Simulation summary

clean (0001) surface of ruthenium, reaction [C6H15O3Si]* + RuCp2 → C5H5* + [C6H15O3Si]Ru(C5H5)* (RuCp2 = bis(cyclopentadienyl)ruthenium) at a full inhibitor layer of trimethoxy(propyl)silane (bound by Si(nPr)(OMe)3 → SiC6H15O3* + ½ H2; 1.9 per nm²), 1.57 nm² cell, gas at 10 Pa | transition-state theory on optB88-vdW//r2SCAN+rVV10 (remark: not checked against measurements; a structure isn't fully relaxed; from a constrained structure, not a true saddle; with estimated vibrations) | log10 of the rate constant from the adsorbed state in s⁻¹ at 250 °C: -30.3
clean (110) surface of molybdenum, reaction [C4H9S]* + InMe3 → Me* + [C4H9S]InMe2* (InMe3 = trimethylindium) at a full inhibitor layer of butanethiol (bound by BuSH → C4H9S* + ½ H2; 5.9 per nm²), less one molecule per cell,, 1.54 nm² cell, gas at 10 Pa | transition-state theory on rev-vdW-DF2//r2SCAN+rVV10 (remark: not checked against measurements; from a constrained structure, not a true saddle; with estimated vibrations) | log10 of the rate constant from the adsorbed state in s⁻¹ at 250 °C: 11.2
amorphous SiO2 with 4.1 OH per nm², reaction [C2H3O2]* + WCl5 → Cl* + [C2H3O2]WCl4 at a full inhibitor layer of acetic acid (bound by AcOH + OH* → C2H3O2* + H2O; 3.4 per nm²), less one molecule per cell,, 1.45 nm² cell, gas at 10 Pa | transition-state theory on rev-vdW-DF2//r2SCAN+rVV10 (remark: not checked against measurements; an unconfirmed saddle; one patch of a glass that a learned potential made; the slab has a lower form; with estimated vibrations) | log10 of the rate constant from the adsorbed state in s⁻¹ at 400 °C: 0.1
amorphous Si3N4 with 4.3 NH2 and 4.3 NH per nm², reaction N-H* + HfCpCl3 → N-HfCl3* + CpH (HfCpCl3 = trichloro(cyclopentadienyl)hafnium), 1.16 nm² cell, gas at 10 Pa | transition-state theory on HSE06-D3(BJ)//r2SCAN+rVV10 (remark: r2SCAN+rVV10 missed its lab check on sticking probabilities; its edge-sharing tetrahedra may be unusually reactive; one patch of a glass that a learned potential made; the slab has a lower form; with estimated vibrations) | log10 of the rate constant from the adsorbed state in s⁻¹ at 250 °C: -4.3
a-WO3 with 4.1 OH/nm² (W native oxide model), reaction O-H* + Ru(EtCp)(NC4H4) → O-Ru(NC4H4)* + EtCpH (Ru(EtCp)(NC4H4) = (ethylcyclopentadienyl)(pyrrolyl)ruthenium), 1.46 nm² cell, gas at 10 Pa | transition-state theory on HSE06-D3(BJ)//r2SCAN+rVV10 (remark: r2SCAN+rVV10 missed its lab check on sticking probabilities; a lower path may exist; one patch of a glass that a learned potential made; with estimated vibrations) | log10 of the rate constant from the adsorbed state in s⁻¹ at 250 °C: -2.6
amorphous HfO2 surface with an OH density of 6.7 nm⁻², reaction O-[C5H13O2Si]* + Hf(NMe2)4 → O-Hf(NMe2)3* + [C5H13O2Si]NMe2* (Hf(NMe2)4 = tetrakis(dimethylamido)hafnium) at a full inhibitor layer of trimethoxy(propyl)silane (bound by Si(nPr)(OMe)3 + H* → SiC5H13O2* + CH4O; 2.5 per nm²), less one molecule per cell,, 1.19 nm² cell, gas at 10 Pa | transition-state theory on HSE06-D3(BJ)//r2SCAN+rVV10 (remark: not checked against measurements; from a constrained structure, not a true saddle; one patch of a glass that a learned potential made; the true top may be higher; with estimated vibrations) | log10 of the rate constant from the adsorbed state in s⁻¹ at 250 °C: -8.6
bare W(110), reaction Hf(NEtMe)4 → Hf(NEtMe)3* + NEtMe* (Hf(NEtMe)4 = tetrakis(ethylmethylamido)hafnium) at a full inhibitor layer of acetic acid (bound by AcOH → C2H3O2* + ½ H2; 7.4 per nm²), less one molecule per cell,, 1.48 nm² cell, gas at 10 Pa | transition-state theory on optB88-vdW//r2SCAN+rVV10 (remark: not checked against measurements; from a constrained structure, not a true saddle; the inhibitors move aside, over an unknown barrier; with estimated vibrations) | log10 of the rate constant from the adsorbed state in s⁻¹ at 250 °C: -39.7
amorphous Ta2O5 surface with an OH density of 4.7 nm⁻², reaction BuSH → SBu* + H* (by S-H scission; BuSH = butanethiol), 1.27 nm² cell, gas at 10 Pa | transition-state theory on rev-vdW-DF2//r2SCAN+rVV10 (remark: this method missed its lab check on sticking probabilities; one patch of a glass that a learned potential made; the slab has a lower form; with estimated vibrations) | log10 of the rate constant from the adsorbed state in s⁻¹ at 250 °C: 5.8